1. In in place of Si at the interface of TiSi(001) on Si(111), 1.95×10¹⁴ per cm²: HSE (remark: a nearly equal site gives another shift; an idealized interface; the same calculation in r2SCAN failed its lab check) shift of the electron barrier (doped less clean) 0.37 eV
2. La substituting for Ni at the NiSi(100)/Si(111) interface, 1.3×10¹⁴ cm⁻²: HSE (remark: another sort of site lies lower; an idealized interface; the same calculation in r2SCAN failed its lab check) shift of the electron barrier (doped less clean) -0.09 eV
3. Er substituting for Co at the sevenfold-coordinated CoSi2(001)/Si(001) interface, 1.69×10¹⁴ cm⁻²: HSE (remark: another sort of site lies lower; a coarse k-mesh; a lone dopant may differ; an idealized interface; the same calculation in r2SCAN failed its lab check) shift of the electron barrier (doped less clean) -0.46 eV
4. S_Si at the B-type CoSi2/Si(111) interface, 0.65×10¹⁴ cm⁻²: r²SCAN (remark: an idealized interface; this method failed its lab check) shift of the electron barrier (doped less clean) -0.01 eV
5. As in place of Si at the interface of TiN(111) on Si(111), 1.95×10¹⁴ per cm²: r²SCAN (remark: a lone dopant may differ; an idealized interface; this method failed its lab check) shift of the electron barrier (doped less clean) 0.32 eV
6. Ge substituting for Si at the CoSi2(110)/Si(110) interface, 1.59×10¹⁴ cm⁻²: r²SCAN (remark: an idealized interface; this method failed its lab check) shift of the electron barrier (doped less clean) 0.00 eV
7. Cl as an interstitial at the interface of PtSi(001) on Si(001), 0.84×10¹⁴ per cm²: r²SCAN (remark: another sort of site lies lower; the Fermi level reaches a band edge; an idealized interface; this method failed its lab check) shift of the electron barrier (doped less clean) -0.06 eV
8. In in place of Si at the interface of NiSi(001) on Si(001), 0.56×10¹⁴ per cm²: r²SCAN (remark: an idealized interface; this method failed its lab check) shift of the electron barrier (doped less clean) -0.02 eV
9. Al substituting for Ge at the NiGe(001)/Ge(001) interface, 1.03×10¹⁴ cm⁻²: HSE (remark: the Fermi level reaches a band edge; a coarse k-mesh; this method puts another site lower; an idealized interface; the same calculation in r2SCAN failed its lab check) shift of the electron barrier (doped less clean) -0.01 eV
10. Zr in place of Ni at the interface of NiGe(010) on Ge(001), 0.78×10¹⁴ per cm²: r²SCAN (remark: another sort of site lies lower; the Fermi level reaches a band edge; an idealized interface; this method failed its lab check) shift of the electron barrier (doped less clean) -0.01 eV
11. substitutional As on the Si site at the TiC(111)/4H-SiC(000-1) interface, 0.76×10¹⁴ cm⁻²: r²SCAN (remark: a nearly equal site gives another shift; the Fermi level reaches a band edge; an idealized interface; this method failed its lab check on Si and Ge) shift of the electron barrier (doped less clean) -0.46 eV
12. arsenic replacing silicon at the interface between Er3Si5(11-21) and Si(001), 1.69×10¹⁴ cm⁻²: HSE (remark: a coarse k-mesh; a lone dopant may differ; an idealized interface; the same calculation in r2SCAN failed its lab check) shift of the electron barrier (doped less clean) -0.06 eV
13. substitutional Ni on the Co site at the CoSi2(111)/Si(111) interface, type B orientation, 1.95×10¹⁴ cm⁻²: r²SCAN (remark: an idealized interface; this method failed its lab check) shift of the electron barrier (doped less clean) -0.10 eV
14. phosphorus replacing silicon at the interface between HfSi2(010) and Si(001), 1.69×10¹⁴ cm⁻²: HSE (remark: an idealized interface; the same calculation in r2SCAN failed its lab check) shift of the electron barrier (doped less clean) -0.07 eV
15. nitrogen replacing silicon at the interface between PtSi(110) and Si(111), 1.3×10¹⁴ cm⁻²: HSE (remark: another sort of site lies lower; a coarse k-mesh; an idealized interface; the same calculation in r2SCAN failed its lab check) shift of the electron barrier (doped less clean) 0.25 eV
16. Al substituting for Si at the NiSi(001)/Si(001) interface, 1.12×10¹⁴ cm⁻²: HSE (remark: this method puts another site lower; an idealized interface; the same calculation in r2SCAN failed its lab check) shift of the electron barrier (doped less clean) -0.01 eV
17. substitutional Pt on the Co site at the CoSi2(111)/Si(111) interface, type A orientation, 1.95×10¹⁴ cm⁻²: HSE (remark: another sort of site lies lower; an idealized interface; the same calculation in r2SCAN failed its lab check) shift of the electron barrier (doped less clean) 0.03 eV
18. La substituting for Co at the sevenfold-coordinated CoSi2(001)/Si(001) interface, 0.84×10¹⁴ cm⁻²: r²SCAN (remark: another sort of site lies lower; an idealized interface; this method failed its lab check) shift of the electron barrier (doped less clean) -0.22 eV
19. La in place of Ti at the interface of TiSi(010) on Si(110), 1.59×10¹⁴ per cm²: r²SCAN (remark: a lone dopant may differ; an idealized interface; this method failed its lab check) shift of the electron barrier (doped less clean) -0.15 eV
20. F_i at the TiC(111)/4H-SiC(000-1) interface, 3.05×10¹⁴ cm⁻²: r²SCAN (remark: a lone dopant may differ; an idealized interface; this method failed its lab check on Si and Ge) shift of the electron barrier (doped less clean) 0.72 eV
21. O impurity on the N site at the Pd(001)/GaN(0001) interface, 1.42×10¹⁴ cm⁻²: HSE (remark: a coarse k-mesh; a lone dopant may differ; an idealized interface; the same calculation in r2SCAN failed its lab check on Si and Ge) shift of the electron barrier (doped less clean) -0.16 eV
22. Cl interstitial at the PtSi(110)/Si0.5Ge0.5(111) interface, 1.25×10¹⁴ cm⁻²: HSE (remark: the Fermi level reaches a band edge; a lone dopant may differ; an idealized interface; the same calculation in r2SCAN failed its lab check) shift of the electron barrier (doped less clean) -0.12 eV
23. interstitial H at the CoSi2(001)/Si(001) interface with half a monolayer of Co, 1.69×10¹⁴ cm⁻²: HSE (remark: an idealized interface; the same calculation in r2SCAN failed its lab check) shift of the electron barrier (doped less clean) -0.08 eV
24. Be impurity on the Ga site at the Pt(311)/GaN(10-10) interface, 2.02×10¹⁴ cm⁻²: r²SCAN (remark: an idealized interface; this method failed its lab check on Si and Ge) shift of the electron barrier (doped less clean) 0.02 eV